DFT results

PBE0-D3(BJ)//ωB97X-D3(BJ) run on gas-phase dissociation SiMe(OH) → SiMe + OH (remark: not checked against measurements) finished: D_0 = 5.06 eV